Calculated properties

We ran DFT-r2SCAN on a nearest-neighbor Sc_Hf–v_O pair in monoclinic hafnium dioxide (-1 charge state, on the oxygen site with 4 hafnium neighbors between 2.14 and 2.25 Å) (remark: the vacancy's electrons may be shared out unevenly) and found that its Bader charge of one O atom 4.2 Å from the defect center is -1.30 e.